{"formula": "α-cristobalite SiO2(101) surface with 4.9 single silanol groups per nm²", "case": "C atom (in C9H27N3Sn; bonded to 3 H and C; one of 2 alike) of reacted Sn(iPr)(NMe2)3 (turned into C9H27N3Sn (with H2 from the slab, on O)), at a coverage of 0.61/nm²", "xc": "r2SCAN ΔSCF on r2SCAN+rVV10 geometries", "remark": "its lab check passed, but had no case like this; other products may be lower", "C 1s XPS binding energy referred to the vacuum level of the surface before adsorption and calibrated to a single measured peak [eV]": 290.43}
{"formula": "clean Ru(0001) surface", "case": "C atom (in C13H17HfO; bonded to 3 C and Hf; one of 2 alike) of reacted Hf(MeCp)2Me(OMe) (split into C13H17HfO (on Ru) and CH3 (on Ru)), at a coverage of 0.63/nm²", "xc": "r2SCAN ΔSCF on r2SCAN+rVV10 geometries", "remark": "its lab check passed, but had no case like this; other products may be lower", "C 1s BE (vs. EF, one-point calibration to experiment) [eV]": 284.74}
{"formula": "pristine p(2×2)-reconstructed Si(100) with buckled dimers", "case": "C atom (in C6H15O3Si; bonded to 3 H and C; one of 3 alike) of reacted Si(OEt)4 (split into C6H15O3Si (on Si) and C2H5O (on Si)), at a coverage of 0.85/nm²", "xc": "r2SCAN ΔSCF on r2SCAN+rVV10 geometries", "remark": "its lab check passed, but had no case like this; other products may be lower", "C 1s XPS binding energy referred to the vacuum level of the surface before adsorption and calibrated to a single measured peak [eV]": 290.22}
{"formula": "Mo(110), with half a layer of O in threefold hollows (2×1)", "case": "C atom (bonded to 2 O and C) of intact adsorbed EtCOOH, coverage 0.89 per nm²", "xc": "RPBE ΔSCF on r2SCAN+rVV10 geometries", "remark": "its lab check passed, but had no case like this", "C 1s BE (vs. EF, one-point calibration to experiment) [eV]": 287.32}
{"formula": "bare monoclinic HfO2(-111)", "case": "C atom (bonded to 2 H, N and C; one of 3 alike) of intact adsorbed Hf(NEtMe)4, coverage 0.76 per nm²", "xc": "HSE06 ΔSCF on r2SCAN+rVV10 geometries", "remark": "its lab check passed, but had no case like this", "C 1s XPS binding energy referred to the vacuum level of the surface before adsorption and calibrated to a single measured peak [eV]": 290.51}
{"formula": "a-InGaZnO4 with OH coverage of 6.9 nm⁻²", "case": "C atom (bonded to H and 2 C; one of 3 alike) of intact adsorbed pyridine, at a coverage of 0.86/nm²", "xc": "PBEsol ΔSCF on r2SCAN+rVV10 geometries", "remark": "its lab check passed, but had no case like this; one small patch, and a learned potential made the glass; the surface is metastable, as it has a lower form; a bond of the surface opens", "C 1s XPS binding energy referred to the vacuum level of the surface before adsorption and calibrated to a single measured peak [eV]": 290.22}
{"formula": "clean Ir(111) surface", "case": "C atom (in C3H9AlN; bonded to 3 H and N; one of 3 alike) of reacted AlH3(NMe3) (split into C3H9AlN (on Ir) and 3 × H (on Ir)), at a coverage of 0.98/nm²", "xc": "r2SCAN ΔSCF on r2SCAN+rVV10 geometries", "remark": "its lab check passed, but had no case like this; other products may be lower; the hole is probably overscreened in this small cell; a charge-transfer final state, so the main line may lie higher", "C 1s BE (vs. EF, one-point calibration to experiment) [eV]": 287.74}
{"formula": "bare TiSi2 (001) substrate (C54 phase)", "case": "C atom (bonded to 3 H and C; one of 2 alike) of intact adsorbed AlMe2(OiPr), at a coverage of 0.64/nm²", "xc": "PBEsol ΔSCF on r2SCAN+rVV10 geometries", "remark": "its lab check passed, but had no case like this; the thin slab distorts; the surface is metastable, as it has a lower form; a bond of the surface opens", "C 1s BE (vs. EF, one-point calibration to experiment) [eV]": 285.16}
{"formula": "TiN(111) covered by 2/3 ML O + 1/3 ML OH, both on the N sites that continue the bulk lattice", "case": "C atom (in C5H9N2, which has no bond to the surface; bonded to H, C and N; one of 2 alike) of reacted 1,3-dimethylimidazol-2-ylidene (turned into C5H9N2 (with H from the slab, with no bond to the surface)), at a coverage of 1.08/nm²", "xc": "r2SCAN ΔSCF on r2SCAN+rVV10 geometries", "remark": "its lab check passed, but had no case like this; an idealized termination; other products may be lower; the hole is probably overscreened in this small cell; a charge-transfer final state, so the main line may lie higher", "C 1s BE (vs. EF, one-point calibration to experiment) [eV]": 286.63}
{"formula": "β-Si3N4(0001) with 6.0 NH2 and 6.0 NH per nm²", "case": "C atom (in C7H14HfN3; bonded to H, 2 C and Hf; one of 5 alike) of the adsorbed product of the step N-Hf(C5H5)(NMe2)2* + N2H4 → N-Hf(C5H5)(NMe2)(NHNH2)* + HNMe2 (earlier: HfCp(NMe2)3 binds at N-H and loses NMe2 as HNMe2), coverage 0.67 per nm²", "xc": "HSE06 ΔSCF on r2SCAN+rVV10 geometries", "remark": "its lab check passed, but had no case like this; the product may have lower forms", "C 1s XPS binding energy referred to the vacuum level of the surface before adsorption and calibrated to a single measured peak [eV]": 289.13}
{"formula": "pristine (010) facet of Pnma NiSi (smallest lattice constant b)", "case": "C atom (in CH3; bonded to 3 H, and to Si of the surface) of reacted AlMe3 (split into C2H6Al (on Ni and Si) and CH3 (on Si)), at a coverage of 0.89/nm²", "xc": "RPBE ΔSCF on r2SCAN+rVV10 geometries", "remark": "its lab check passed, but had no case like this; the thin slab distorts; the surface is metastable, as it has a lower form; other products may be lower", "C 1s BE (vs. EF, one-point calibration to experiment) [eV]": 283.59}
{"formula": "bare RuAl(110) surface", "case": "C atom (in C5H5Mg; bonded to H, 2 C and Mg; one of 5 alike) of reacted MgCp2 (split into C5H5Mg (on Al and Ru) and C5H5 (on Ru)), at a coverage of 1.00/nm²", "xc": "RPBE ΔSCF on r2SCAN+rVV10 geometries", "remark": "its lab check passed, but had no case like this; other products may be lower; a charge-transfer final state, so the main line may lie higher", "C 1s BE (vs. EF, one-point calibration to experiment) [eV]": 284.26}
{"formula": "gaseous ethoxytrimethylsilane (SiMe3(OEt))", "case": "C atom (bonded to 3 H and Si; one of 3 alike), one molecule in free space", "xc": "r2SCAN ΔSCF on r2SCAN+rVV10 geometries", "C 1s binding energy (referenced to the vacuum level, calibrated to one measured line) [eV]": 289.78, "C 1s core-level shift with respect to C bound to 4 H atoms in gaseous CH4 [eV]": -1.06, "initial-state contribution to the C 1s core-level shift relative to C bonded to 4 H in gas-phase CH4 [eV]": -0.20, "final-state contribution to the C 1s core-level shift relative to C bonded to 4 H in gas-phase CH4 [eV]": -0.86}
{"formula": "gaseous 4-methylamino-3-penten-2-one (Hacnac)", "case": "C atom (bonded to 3 H and C; C-C 1.49 Å), one molecule in free space", "xc": "RPBE ΔSCF on r2SCAN+rVV10 geometries", "C 1s binding energy (referenced to the vacuum level, calibrated to one measured line) [eV]": 291.02, "C 1s core-level shift with respect to C bound to 4 H atoms in gaseous CH4 [eV]": 0.18}